DFT results

We ran HSE06 on a nearest-neighbor F_{C}–V_{Si} pair in 4H-SiC (P63mc) (4H polytype, charge 0, spin 1/2, on the hexagonal site of C and the quasi-cubic site of Si, about C1 symmetry, nucleus: C with 3 Si at 1.78 to 1.80 Å, 3.34 Å from the atom with the most spin) and found that its isotropic ¹³C hyperfine coupling a is 38.2 MHz, its axial ¹³C hyperfine coupling b (A∥ = a + 2b) is 14.6 MHz, its net spin on the atom (in its Voronoi cell) is 0.157 electrons, its net s spin on the atom (in its PAW sphere) is 0.008 electrons and its net p spin on the atom (in its PAW sphere) is 0.083 electrons.
We ran HSE06 on Al_{C} in cubic diamond (C) (charge 0, spin 1/2, about C3v symmetry, nucleus: C with 4 C at 1.54 Å, 2.73 Å from the atom with the most spin, mean of 3 alike) and found that its isotropic ¹³C hyperfine coupling a is -3.60 MHz, its axial ¹³C hyperfine coupling b (A∥ = a + 2b) is 0.55 MHz, its net spin on the atom (in its Voronoi cell) is -0.001 electrons and its net s spin on the atom (in its PAW sphere) is -0.001 electrons.